Computed values

Crystal & Symmetry & Method & Remark & Mixing energy relative to Zn₄OS₃ and Zn₄OTe₃ in the P4̄3m structure [meV per atom] \\
\hline
Zn₄OTeS₂ & P4̄2m, No. 111 & DFT-LDA & doubtful: it includes the strain energy of another functional's geometry & 47.27 \\